Computed values

| Crystal | Symmetry | Functional | Remark | Energy of mixing from WMo and WRu in the Amm2 structure [meV/atom] |
|---|---|---|---|---|
| W₃Mo₂Ru | Amm2 | revPBE | doubtful: it includes the strain energy of another functional's geometry | 84.44 |